Simulation summary

* monoclinic K₃La₃S₃Te₂Se (Cm): SevenNet-0 (machine-learned potential) formation energy -1.77 eV per atom
* Ca2AuAs (R3m): MACE-MPA-0 (machine-learned potential) formation energy -0.91 eV per atom